Computed values

monoclinic wolframite-type cupric tungstate | LDA (remark: not the ground state) | net magnetic moment 0.1 μB/atom
CuCl3 in C2/m, -3.6% uniaxial strain along [001] | r2SCAN+D3(BJ) | net magnetic moment 0.0 μB/atom
ordered TaReS3.5Se0.5 in P3m1 | rVV10 | net magnetic moment 0.1 μB/atom
La2FeAlO6 in I4/m | r2SCAN+rVV10 (remark: not the ground state) | net magnetic moment 0.5 μB/atom
BaSr2NiO4 in C2/c, at 5 GPa | optB88-vdW | net magnetic moment 0.2 μB/atom
Na2MnSnS4 in I-4, +1% biaxial strain in the (001) plane | HSE06 | net magnetic moment 0.0 μB/atom
ordered MgScMo0.5W0.5O4 in C2/m, at 15 GPa | HSE06 (remark: not the ground state) | net magnetic moment 0.0 μB/atom
Ni2AuIn in P4/mmm, on the lattice of Pd2AuIn | LDA | net magnetic moment 0.0 μB/atom